Simulation summary

According to TM, the (010) surface of Sc3SiSe2 in C2/c (5.7 Å film) has an electron work function of 3.9 eV. According to HSE06, the (10-10) surface of Y3Ir2NiAl3 in P-62m (17.9 Å film) has an electron work function of 3.0 eV. At the r²SCAN+rVV10 level, a (110) slab of Ni3Te2Se4 in #12 (14.4-Å-thick slab) shows an electron work function of 5.3 eV. According to HSE03, the (100) surface of Ca3Mg2Al7 in C2/m (9.2 Å film) has an electron work function of 3.4 eV. At the HSE06 level, a (100) slab of FePdP in #129 (5.4-Å-thick slab) shows an electron work function of 4.9 eV. According to HSE06, a (100) slab of LaRhNiP2 in #129 (6.1-Å-thick slab) (remark: doubtful) has an electron work function of 3.7 eV. According to r²SCAN+SOC, a (11-20) slab of Zr2TaMoC4 in #160 (4.8-Å-thick slab) has an electron work function of 3.6 eV. According to rVV10, a (001) slab of Pd4Ag in #71 (20.8-Å-thick slab) has an electron work function of 5.3 eV. At the HSE12s+SOC level, a (110) slab of CrB-type YGe in #63 (15.8-Å-thick slab) shows an electron work function of 2.4 eV. At the rev-vdW-DF2 level, a (010) slab of Al2B3As3Sb2 in #44 (7.5-Å-thick slab) (remark: doubtful: the cells may differ in a second way, such as a distortion that only some of them made, so their differences needn't come from the stated change) shows an electron work function of 4.5 eV. At the HSE06 level, a (10-10) slab of Sc6PtTe2 in #189 (6.7-Å-thick slab) shows an electron work function of 3.2 eV. According to PBEsol, a (100)-oriented slab of Ir3Co (approx. thickness 8 Å, Ni instead of the outermost Co) has an electron work function of 5.5 eV. According to PBEsol, the (110) surface of FeCo2Al3 in P4/mmm (8.0 Å film) has an electron work function of 4.8 eV. At the BLYP level, a (100) slab of MgSc2Au2 in #127 (11.5-Å-thick slab) shows an electron work function of 2.6 eV. At the PBEsol level, bismuth incorporated on the selenium sublattice (next to 2 Mo and 1 Zr) in a sheet of ZrMoSe4 (substituted fraction x = 1/24) (remark: doubtful: a missing or small moment may come from starting with too little spin, or none) shows an electron work function of 5.6 eV. According to N12, the (11-20) surface of La4Te3S in R-3m (10.9 Å film) has an electron work function of 2.4 eV.